Computed values

1H-CaAlSi (P-6m2), (11-20) surface, 16.8 Å thick film; DFT (r2SCAN) (remark: doubtful: it includes the strain energy of another functional's geometry); E_surf 1.07 J m⁻²